[DFT-r2SCAN] LaPt3Sn (P4mm, tetragonal): DOS at the Fermi level = 0.38 per eV per atom
[DFT-r2SCAN] V2Co2Au (P4/mbm, tetragonal): real part ε1 of the complex permittivity for 633 nm light = 11, imaginary permittivity ε″ at 633 nm = 32